HSE06 hybrid DFT run on rhombohedral NaSr₃RuO₆ (No. 167) (remark: not the ground state) finished: computed widest gap near the Fermi level = 2.467 eV, computed gap between filled and empty levels = 2.467 eV, largest spin moment on one atom = 1.866 μB
r2SCAN meta-GGA run on In2GaN3 (P31m) finished: median energy of the optical transitions = 5.559 eV
DFT (PBEsol) run on tetragonal BaMgGa₃ (No. 119), neutral boron interstitial, 25-atom cell, from the pure elements finished: formation energy = 2.08 eV
BEEF-vdW run on rhombohedral Ga₅Al₂P₇ (No. 160), neutral phosphorus on the gallium site (site 4 of 5), 42-atom cell, from the pure elements (remark: doubtful: it includes the strain energy of another functional's geometry) finished: formation energy = 2.89 eV
DFT-LDA run on antifluorite Mg2Ge (Fm-3m), P substituting for Mg, 1 in 16 (remark: doubtful) finished: substitution energy = 1.83 eV
HSE06 hybrid DFT run on tetragonal NbNi₂Si₂ (No. 139), neutral niobium on the nickel site, 25-atom cell, from the pure elements (remark: doubtful: it includes the strain energy of another functional's geometry) finished: formation energy = 2.49 eV
DFT (PBEsol) run on Ca6VS4O4 (I4/mmm) finished: magnetic moment = 0.07 μB per atom
DFT-LDA run on monoclinic Fe₂Ir(110) surface (No. 12), 10.5 Å film (remark: doubtful: it includes the strain energy of another functional's geometry) finished: surface energy = 3.80 J/m²
MACE-MPA-0 (machine-learned potential) run on trirutile zinc tantalate(100) surface, 7.1 Å film finished: surface energy = 0.84 J/m²
TM run on orthorhombic CdZn₃Si₂O₈ (No. 44), tin dopant on a silicon site, 1 in 4 (remark: doubtful: it includes the strain energy of another functional's geometry) finished: substitution energy = 2.88 eV
r2SCAN+SOC run on Sr2SbSnP (P21/m), (010) surface, 4.4 Å film finished: ionization energy = 4.03 eV
M06 run on trigonal Cd₃SSe₂ (No. 156) finished: computed widest gap near the Fermi level = 2.008 eV, computed gap between filled and empty levels = 2.008 eV
BLYP run on hexagonal Y₂CN₂O₂ (No. 194), neutral oxygen self-interstitial, 42-atom cell, from the pure elements (remark: doubtful: it includes the strain energy of another functional's geometry) finished: formation energy = 1.23 eV
r2SCAN meta-GGA run on Mn4ZnGaC2 (P-6m2), (11-20) surface, 7.1 Å film (remark: doubtful) finished: surface energy = 1.95 J/m²
r2SCAN meta-GGA run on quadruple perovskite CaCu₃Mn₄O₁₂, neutral calcium on the copper site, 40-atom cell (remark: doubtful) finished: mean outward shift of the defect site's first shell of neighbours = 0.227 Å, largest shift of a host atom = 0.231 Å
DD-RSH-CAM run on spinel zinc gallate, carbon dopant on a zinc site, 1 in 4 (remark: doubtful) finished: computed widest gap near the Fermi level = 2.858 eV
r2SCAN meta-GGA run on NbRh (P4/mmm), (101) surface, 11.4 Å film finished: computed band gap = 0.00 eV; vs measured: bulk NbRh (L1_0, P4/mmm): band gap = 0 eV (a metal, no gap)
r2SCAN meta-GGA run on Rh3CuZn2 (Cmmm) finished: formation energy = -0.23 eV per atom
DFT-LDA run on trigonal RbMgRhCl₆(112̄0) surface (No. 149), 12.5 Å film finished: electron affinity = 5.84 eV
DFT (PBEsol) run on orthorhombic Hg₂ZnS₃(010) surface (No. 36), 3.5 Å film finished: electron affinity = 4.16 eV
WC run on cubic Nb₃In (No. 223) finished: density of states within about 0.4 eV of the Fermi level = 1.346 states/eV per atom
r2SCAN+rVV10 run on 6H-BaFeO3 (P63/mmc), K substituting for Ba (site 2 of 2), 1 in 6 finished: density of states within about 0.4 eV of the Fermi level = 0.172 states/eV per atom, spin polarisation near the Fermi level = -89.76 %, net spin moment of the cell = 21 μB, largest spin moment on one atom = 3.787 μB
r2SCAN+D3(BJ) run on triclinic H₈CdC₄N₆S₄ (No. 2), neutral sulfur self-interstitial, 46-atom cell, from the pure elements finished: formation energy = 1.31 eV
MACE-MPA-0 (machine-learned potential) run on monoclinic Sn₂GeSi₂ (No. 12) finished: bulk modulus = 59 GPa
optB88-vdW run on cubic MgZn₃Se₄ (No. 215), antimony dopant on a selenium site, 1 in 16 (remark: doubtful: it includes the strain energy of another functional's geometry) finished: substitution energy = 2.91 eV
rVV10 run on La2SnI2 (P-3m1), sheet, 2 layers finished: ionization energy = 4.56 eV
BEEF-vdW run on monoclinic Ca₂La₂InSnGe₄ (No. 10) finished: density of states within about 0.4 eV of the Fermi level = 0.424 states/eV per atom, energy of mixing from La4InSnGe4 and Ca4InSnGe4 in the P4/m structure = -16.50 meV/atom
PET-OMat-S (machine-learned potential) run on orthorhombic Ba₂TiS₃Se (No. 71) finished: lowest optical phonon at the zone centre (negative if imaginary) = -138.7 cm⁻¹
HSE06 hybrid DFT run on Ta3W2Mo (P2/m), (100) surface, 11.2 Å film (remark: doubtful: it includes the strain energy of another functional's geometry) finished: surface energy = 3.56 J/m²
DFT (PBEsol) run on orthorhombic Ti₅Al₁₁ (No. 25), zinc dopant on an aluminum site (site 2 of 11), 4.55% Zn finished: density of states within about 0.4 eV of the Fermi level = 0.723 states/eV per atom
r2SCAN meta-GGA run on tetragonal Pd₄Ag₃Ga(100) surface (No. 139), 6.2 Å film finished: work function = 4.72 eV
HSE06+D3(BJ) run on monoclinic Nb₂WS₆ (No. 12), two-dimensional crystal, 1 layer finished: work function = 5.66 eV